Simulation summary

With r2SCAN+rVV10, we obtain for a CuInP₂S₆-type CuGaP₂S₆ monolayer (uniform P reversal, clamped lattice) (remark: not checked against measurements) a switching energy barrier of 217.36 meV per 10-atom cell.